GaAs (space group F-43m) doped with Hf to 1.4×10²¹ cm⁻³ (6.25% substitution of Ga) (periodic charge-neutral doping, pristine r2SCAN lattice constants, SOC not included) was studied in TASK on r²SCAN geometries (remark: not checked against measurements), where its mean energy of the second-lowest majority-spin Hf d level in the conduction band (above the valence band edge) equals 4.64 eV, its bottom of the second-lowest majority-spin Hf d level in the conduction band (above the valence band edge) equals 4.00 eV, its top of the second-lowest majority-spin Hf d level in the conduction band (above the valence band edge) equals 5.14 eV, its filling of the second-lowest majority-spin Hf d level in the conduction band equals 0.0 % and its share on Hf of the second-lowest majority-spin Hf d level in the conduction band equals 30 %.